DFT results

- orthorhombic calcium bromide: r²SCAN+rVV10 calculated direct band gap 5.09 eV
- CuRhGeS4 (Imma): r2SCAN calculated direct band gap 0.75 eV
- Sc2S3 (P-1): r2SCAN calculated direct band gap 2.16 eV; vs observed: Sc2S3 (Fddd): band gap 2.8 eV
- olivine-type sodium tetrachlorozincate: r2SCAN calculated direct band gap 5.35 eV
- BaSn2S3 (P21/m): r²SCAN+rVV10 calculated direct band gap 1.53 eV, bandgap calculated with spin–orbit coupling (SOC) 1.52 eV
- CaPd3Ti4O12 (Im-3): r2SCAN calculated direct band gap 0.78 eV
- niobium oxytriiodide (C2): r²SCAN+rVV10 calculated direct band gap 1.03 eV, bandgap calculated with spin–orbit coupling (SOC) 0.94 eV
- LiGaRh4O8 (F-43m): r2SCAN calculated direct band gap 1.22 eV
- AuGaSe2 (P42/m): r²SCAN+rVV10 calculated direct band gap 2.77 eV, bandgap calculated with spin–orbit coupling (SOC) 2.06 eV
- CaCd2As2 (P-3m1): r2SCAN calculated direct band gap 0.77 eV
- BiF4 (I4/mmm): r²SCAN+rVV10 calculated direct band gap 1.87 eV, bandgap calculated with spin–orbit coupling (SOC) 1.48 eV
- Pb3Zr2TiO9 (Cm): r2SCAN calculated direct band gap 3.26 eV, bandgap calculated with spin–orbit coupling (SOC) 3.06 eV
- CaTi3O7 (Pnma): r2SCAN calculated direct band gap 3.32 eV
- KZn4P3 (R-3m): r2SCAN calculated direct band gap 0.98 eV
- NaBa2IO6 (Fm-3m): r2SCAN calculated direct band gap 3.26 eV, bandgap calculated with spin–orbit coupling (SOC) 3.26 eV
- Ca(OH)Cl (P63mc): r2SCAN calculated direct band gap 6.12 eV